{"formula": "a-Al2O3 (7.2 OH/nm²)", "case": "(dimethylamino)dimethyl(3,3,3-trifluoropropyl)silane adsorbed, A = 1.11 nm² per cell", "xc": "r²SCAN+rVV10", "remark": "one patch of a glass that a learned potential made; the slab has a lower form", "shortest N–Al distance between the molecule and the surface (N in the molecule, Al in the surface) [Å]": 2.13, "maximum relative elongation of the molecule's Si–N bonds on adsorption [%]": 6, "net Bader charge on the adsorbed molecule [e]": 0.00}